DFT results

With r²SCAN, we obtain for MgRhSb (F-43m, #216) a volume of 19.9 Å3/atom. Calculations on Sr4As2Te (Fd-3m, #227) with r²SCAN+rVV10 yield an average Bader volume per Sr atom of 24.2 Å3, an average Bader volume per As atom of 55.8 Å3 and an average Bader volume per Te atom of 79.0 Å3. With r²SCAN+rVV10, we obtain for RaEuBr4 (C2/c) an electron DOS mass m_de of 2.3 mₑ, a N_c at 300 K of 8.8e+19 cm⁻³, a separation between the lowest conduction band and the next one of the same spin of 1.30 eV, an exchange splitting between the conduction band minima of the two spin channels of 0.84 eV, a hole density-of-states effective mass of 32 mₑ and a hole effective density of states (Nv) at 300 K of 4.4e+21 cm⁻³. With r²SCAN, we obtain for CaCuSn (Pnma, #62) a (ρλ)_max (worst transport axis) of 26.1 ×10⁻¹⁶ Ω m². With HSE06, we obtain for Rb2SrCl6 (C2/m, #12) a computed direct gap E_g^dir of 4.22 eV and a computed band gap with SOC of 4.17 eV. Calculations on C14H12CdN8S2 (C2/c, #15) with r²SCAN+rVV10 yield a H 1s orbital occupancy per atom of 0.7, an occupied H 1s band centre relative to the VBM of -6.23 eV, a S 3p orbital occupancy per atom of 4.4 and an occupied S 3p band centre relative to the VBM of -1.85 eV. With r²SCAN+U, we obtain for AlVO3 (P1, #1) an electron DOS mass m_de of 2.7 mₑ, a N_c at 300 K of 1.1e+20 cm⁻³, a separation between the lowest conduction band and the next one of the same spin of 0.03 eV, an exchange splitting between the conduction band minima of the two spin channels of 0.03 eV, a hole density-of-states effective mass of 14 mₑ and a hole effective density of states (Nv) at 300 K of 1.3e+21 cm⁻³. With HSE06, we obtain for LiUF5 (I4_1/a, #88) a largest magnitude of the magnetisation integrated over one U-centred atomic sphere of 1.70 μ_B. With r²SCAN, we obtain for Fe8RhS8 (Fmmm, #69) a Fe 3d orbital occupancy per atom of 6.6, a barycentre of the filled part of the Fe 3d band referenced to the Fermi energy of -3.48 eV, a Rh 4d orbital occupancy per atom of 8.1, a barycentre of the filled part of the Rh 4d band referenced to the Fermi energy of -2.52 eV, a S 3p orbital occupancy per atom of 4.8 and a barycentre of the filled part of the S 3p band referenced to the Fermi energy of -5.00 eV. With r²SCAN, we obtain for SrPd2SnSb (P4/nmm, #129) a principal component of the electric field gradient at the strontium site of 1.36 ×10²¹ V/m², a η of the EFG at Sr of 0.00, a Sr quadrupolar coupling constant C_Q (absolute value) of 10.0 MHz, a highest NQR transition frequency for Sr of 1.67 MHz, a principal component of the electric field gradient at the tin site of -12.0 ×10²¹ V/m² and a η of the EFG at Sn of 0.00. With r²SCAN, we obtain for ScIr3B (Pm-3m, #221) a plasma frequency ω_p of 4.07 eV, an rms band velocity at the Fermi level of 4.63 ×10⁵ m/s and a resistivity–mean free path product (ρλ) of 14.0 ×10⁻¹⁶ Ω m². With r²SCAN, we obtain for V5Mo4Re (P4/mmm, #123) a plasma frequency ω_p of 6.84 eV, an rms band velocity at the Fermi level of 6.97 ×10⁵ m/s, a resistivity–mean free path product (ρλ) of 7.92 ×10⁻¹⁶ Ω m², a lowest free-carrier plasma energy of 6.10 eV, a largest principal plasma frequency of 7.18 eV and a ρλ along the most favorable axis of 7.17 ×10⁻¹⁶ Ω m². With r²SCAN+rVV10, we obtain for K2S2 (potassium disulfide) (P6_3/mmc, #194) a K 3p orbital occupancy per atom of 6.0, an occupied K 3p band centre relative to the VBM of -13.56 eV, a S 3p orbital occupancy per atom of 4.8 and an occupied S 3p band centre relative to the VBM of -2.14 eV. With r²SCAN+rVV10, we obtain for La4Bi2AsS (Imma, #74) an unscreened Drude plasma energy of 2.72 eV, a lowest plasmon energy of 10.39 eV, an α_s (opaque sample) of 65 %, a visible light transmittance of a 10 nm film of 45 %, a spectral extent of optical hyperbolicity of 0.00 eV and a mean imaginary dielectric constant ε₂ due to interband transitions at wavelengths of 800 to 2500 nm of 4.2. Calculations on La2GaSi2 (Immm) with r²SCAN yield a CIELAB lightness L* of 78, an a* of 3, a CIE b* of 2 and a metric chroma C*_ab of 3. With r²SCAN, we obtain for MoRhPdPt (P4mm, #99) an unscreened Drude plasma energy of 7.11 eV, a lowest unscreened intraband plasma energy over electric-field directions of 4.75 eV, a plasmonic quality factor −ε_1/ε_2 at 633 nm of 0.34, an α_s (opaque sample) of 27 %, a visible light transmittance of a 10 nm film of 11 % and a spectral extent of optical hyperbolicity of 0.00 eV. Calculations on Ag3NbTe2Se2 (Cmm2, #35) with r²SCAN yield a r²SCAN bandgap excluding SOC of 1.21 eV. Calculations on LaBiO2Cl2 (P4mm) with r²SCAN yield a Bi quadrupolar coupling constant C_Q (absolute value) of 97.0 MHz, a highest NQR transition frequency for Bi of 16.2 MHz, a principal component of the electric field gradient at the oxygen site of 5.70 ×10²¹ V/m², a η of the EFG at O of 0.78, an O quadrupolar coupling constant C_Q (absolute value) of 3.53 MHz and a highest NQR transition frequency for O of 0.968 MHz. With r²SCAN+rVV10, we obtain for PdSe2 (palladium diselenide) (P2_1/c, #14) an elastic stiffness constant C46 of -13.3 GPa. Calculations on Sc2Ti3Zn2 (R3m, #160) with r²SCAN yield an unscreened Drude plasma energy of 1.79 eV, a lowest plasmon energy of 14.15 eV, an α_s (opaque sample) of 42 %, a visible light transmittance of a 10 nm film of 20 %, a spectral extent of optical hyperbolicity of 0.00 eV and a mean imaginary dielectric constant ε₂ due to interband transitions at wavelengths of 800 to 2500 nm of 40. Calculations on ordered LaSb0.2P0.8 (C2/m, #12) with r²SCAN+rVV10 yield a volume of 29.0 Å3/atom. Calculations on the 119Sn Mössbauer parameters of Fe3Sn2S2 (R-3m, #166) with r²SCAN yield a site-averaged isomer shift δ_IS (CaSnO3 or SnO2 reference) of 2.43 mm/s. With r²SCAN, we obtain for Th6CoTl2 (P-62m, #189) a real relative permittivity (n² − k²) at 633 nm of -14 and an imaginary part of the relative permittivity at 633 nm of 28. Calculations on alpha2-Au3Zn with r²SCAN yield a compression modulus of 145 GPa.